Calculated properties

The reaction O-HfCl3* + H2 → O-HfHCl2* + HCl (co-reactant's ligand exchange; following O-H* + HfCl4 → O-HfCl3* + HCl; the grafted Hf is bonded to one O and one OH of the surface) on α-cristobalite SiO<sub>2</sub>(101) with single silanols (one OH per surface Si) at 4.9 per nm² (surface cell area 1.63 nm²) was studied in r²SCAN+rVV10 (remark: not checked against measurements), where its energy of adsorption before reaction, with negative values for bound states equals -0.07 eV, its overall reaction energy, from separated reactants to separated products equals 1.98 eV, its ΔE<sub>rxn</sub> from the separated reactants to the adsorbed products, prior to desorption equals 1.54 eV and its E<sub>des</sub> (product) equals 0.44 eV.